First-principles data

ordered Hf0.5Zr0.5O2 (No. 7), defect pair of carbon replacing oxygen and tantalum replacing hafnium, polar orthorhombic phase, Hf and Zr in alternate (001) planes, charge -1, on the O site with 2 Hf at 2.12 to 2.24 Å and 2 Zr at 2.15 to 2.26 Å, atom: Ta with 1 C at 1.94 Å and 6 O at 2.00 to 2.29 Å, part of the defect by r2SCAN ΔSCF (remark: such values missed their lab check, which had only other elements; the frozen core may make Ta's shifts 10 to 20% too large) => Ta 4f core-level shift with respect to Ta_Hf in the +1 charge state -1.88 eV, initial-state term of ΔE_B(Ta 4f) (reference: Ta on the Hf site, defect charge +1) -1.56 eV, final-state relaxation contribution to the Ta 4f BE shift (reference: Ta on the Hf sublattice at charge +1) -0.32 eV